We ran derived from r2SCAN+rVV10, and from the RPA on the lowest face (on RPBE's orbitals, with r2SCAN+rVV10's relaxation) on tetragonal BaSr3Sb2O (I4mm) and found that its Griffith critical stress intensity factor from the random-phase approximation is 0.254 MPa √m.